Simulation summary

Ag$_{3}$In (P6$_{3}$/mmc), in the unit cell of Pd$_{3}$In by r2SCAN -> near-Fermi-level density of states (DOS, window half-width ≈ 0.2 eV) 0.259 states/eV per atom
AgCu$_{3}$ (Pmmm) by r2SCAN -> v$_{t}$ (polycrystal) 1.977 km s⁻¹, Debye temperature Θ$_{D}$ from the average sound velocity 282.5 K
Sr3CaO4 (P-43m) by rigid-ion Morse (force field) -> K$_{0}$ 54 GPa
Co$_{4}$Ge$_{4}$NbTa$_{3}$ (P$\bar{4}$3m), uniaxially strained by +1% along [110], zero transverse strain by PBEsol -> lowest Γ-point phonon frequency excluding acoustic modes (imaginary reported as negative) 118.8 cm-1
AlGaS$_{6}$Zn$_{3}$ (R3m) by HSE06+D3(BJ) -> computed smallest direct gap 0.832 eV
Ag$_{3}$Au$_{2}$Zn (P4/mmm), in the unit cell of Mg$_{3}$Au$_{2}$Zn by r2SCAN -> near-Fermi-level density of states (DOS, window half-width ≈ 0.2 eV) 0.258 states/eV per atom, unscreened plasma energy averaged over polarisation directions 7.995 eV, in-plane Drude plasma frequency 8.060 eV, intraband plasma energy for polarisation parallel to the c axis 7.864 eV, ρ × λ (directional average) 9.759 10⁻¹⁶ Ω m², basal-plane resistivity scaling figure of merit (ρ$_{0λ}$) 9.542 10⁻¹⁶ Ω m²
AgInTe2 (R3m) by HSE06 -> near-Fermi-level density of states (DOS, window half-width ≈ 0.2 eV) 0.067 states/eV per atom
AuNiTe (F$\bar{4}$3m) by PET-OMat-S (machine-learned potential) -> formation enthalpy -0.02 eV/atom
Al$_{3}$Ni$_{2}$W (P4/mmm) by PBEsol+DMFT -> computed energy gap 0.00 eV
Mg$_{2}$O$_{4}$V (C2/m) by r2SCAN (remark: doubtful) -> harmonic mean of the directional hole effective masses 3.107 mₑ
AcHLiSb (P3m1) by AK13 -> mean clamped-ion dielectric constant 9.474, zero-frequency electronic refractive index (directional average) 3.078
Cl$_{2}$Cs$_{2}$F$_{4}$Te (I4/mmm) by SG4 (remark: doubtful) -> average electron effective mass 2.03 mₑ
HfInNbTi (P4mm) by PBEsol -> mean atomic volume 19.1 Å³/atom
BiLi$_{3}$Nb$_{2}$O$_{9}$ (P$\bar{3}$m1) by PBEsol -> mean atomic volume 12.7 Å³/atom
AuKSSe (Pmc2$_{1}$) by PBEsol -> mean atomic volume 25.6 Å³/atom
NbVMo2 (Fm-3m) by r2SCAN (remark: without LO-TO splitting) -> highest Γ-point phonon frequency 277 cm-1